First-principles data

A Ga atom (bonded to 4 O; 3.33 Å from the defect) at an O vacancy (charge +2; the missing O was bonded to 3 Ga; nearest metals Ga at 2.2 Å, Ga at 2.5 Å, Ga at 2.6 Å, Ga at 3.1 Å and Zn at 3.1 Å) in Ga-Zn-O in the amorphous phase (Ga:Zn at. ratio 5:1) was studied in HSE06 on r²SCAN geometries (remark: such values missed their lab check; a learned potential made the glass), where its C_Q(⁷¹Ga) equals 19.8 MHz.

the gas-phase dissociation Y(allyl)3⁺ → Y(allyl)2⁺ + allyl was studied in ωB97M-V//ωB97X-D3(BJ) (remark: not checked against measurements), where its dissociation energy at 0 K equals 1.12 eV.

Within r²SCAN+rVV10, a C atom (in C8H13Pt; bonded to 3 H and Pt; one of 2 alike) of the adsorbed product of the step Pt(MeCp)Me3 → Pt(MeCp)Me2* + Me* on pristine Cu(111) (coverage 1.14 per nm²) (remark: the product may have lower forms) is found to have a d_min(C–H) of 1.09 Å, a maximum bond distance r_max(C–H) of 1.10 Å, a d_C-Pt of 2.08 Å and a vertical distance above the highest heavy atom of the adsorbate-free surface of 2.8 Å.

The band of the antisymmetric stretch of H bonded to Mo and Si (mixed with the symmetric stretch of H bonded to Mo and Si; one mode per cell) at the reacting site before the step SiH2* → SiH* + H* (earlier: SiH4 dissociates at its bond to H, then the fragment gives H to the face) on bare Mo(110) surface (1.1 nm² cell) was studied in r²SCAN+rVV10, where its share of the assigned vibration in the band equals 61 %.

A nearest-neighbor B_Si–Al_Si pair in sinoite (disilicon dinitride oxide) (charge +1, spin 3/2, about C1 symmetry, nucleus: O with 2 Si at 1.60 to 1.64 Å, 4.62 Å from the atom with the most spin) was studied in PBEsol on HSE06 geometries, where its ¹⁷O A_iso equals -2.69 MHz, its anisotropic ¹⁷O hyperfine coupling constant b (A∥ = a + 2b) equals -1.99 MHz, its quadrupolar coupling constant χ of oxygen-17 equals -4.51 MHz and its integrated spin magnetization in the atom's Voronoi volume equals 0.034 electrons.

the reaction SiH2Cl2* → SiHCl2* + H* on Si-terminated IrSi(011) (axes b < a < c) precovered with 2.5 CH2CHCH2 per nm² (1.57 nm² cell) was studied in r²SCAN+rVV10//rev-vdW-DF2 (remark: the same calculation in rev-vdW-DF2 missed its lab check on clean surfaces' barriers), where its energy barrier for the surface reaction from the adsorbed initial state equals 0.73 eV, its reverse activation energy relative to the separately adsorbed products equals 2.54 eV, its transition-state energy referenced to the vapour-phase reactant equals 0.34 eV and its ETS(covered) − ETS(clean), both relative to the gas phase equals 0.85 eV.

Fe(CO)2(N2)⁻ formation from gaseous Fe(CO)3(N2) by electron-induced dipolar dissociation with loss of CO⁺ was studied in CCSD(T)//ωB97X-D3(BJ) (remark: not checked against measurements; some of this molecule's thresholds have a large triples correction; spin-contaminated), where its 0 K thermochemical threshold energy equals 14.41 eV.

The reaction Zr(SCH3)2* + CH3SH(g) → Zr(SCH3)3* + H* (on O) at a top Zr atom (originally bonded to 6 O) on bare monoclinic ZrO2(-111) (1.33 nm² cell) was studied in HSE06-D3(BJ)//r²SCAN+rVV10 (remark: not checked against measurements; a state may be metastable), where its ligand uptake energy (negative = exothermic) equals -0.17 eV.

Within HSE06, a nearest-neighbor v_Ga–Zn_Ga pair in InGaZnO4 (IGZO) in P2/m (with its cations ordered, net spin 4 μB at charge +2 and 3 μB at charge +1) (remark: the same atoms are lower as another defect; from an extrapolated curve; such values missed their lab check) is found to have an E_rel (q = +2, from the q = +1 geometry) of 0.64 eV and a Huang–Rhys factor S for relaxation in charge state +2 from the geometry of charge state +1 of 20.

Within r²SCAN+rVV10, antipolar orthorhombic (Pbca) ZrO2 (clamped to the polar phase's (011) plane at -2% biaxial strain, in its own lowest orientation) is found to have an effective coordination number of zirconium of 6.8, an average bond length of Zr of 2.136 Å, an effective coordination number of oxygen of 3.4 and an average bond length of O of 2.134 Å.

Within rev-vdW-DF2, the reaction Cu(Me-amd)* → Cu* + Me-amd* on Al-terminated θ-CuAl2(001) precovered with 16.4 H per nm² (1.46 nm² cell, Me-amd: N,N'-dimethylacetamidinate) (remark: the saddle has no imaginary mode on a rigid slab; the surface itself rearranges; the layer rearranges into a higher form than its reference, and a lower one may exist; the search may have missed a lower arrangement of the layer; may include a further rebuilding of the surface) is found to have a copper-nitrogen distance in the activated complex (bond being broken) of 3.51 Å, a total net Bader charge of the adsorbed species in the TS geometry of -0.72 e and a zero-point vibrational energy correction to the forward reaction barrier of -0.01 eV.

Within PBEsol on HSE06 geometries, a nearest-neighbor In_Ga–Cd_Ga pair in alpha-gallium(III) nitride (charge +1, spin 1, about C1 symmetry, nucleus: Ga with 4 N at 1.93 to 1.96 Å, 1.96 Å from the atom with the most spin) (remark: the isotropic part lacks core polarization) is found to have a ⁶⁹Ga isotropic hyperfine coupling of -23.3 MHz and a Ga-69 dipolar hyperfine constant A_dip (A∥ = A_iso + 2A_dip) of 0.97 MHz.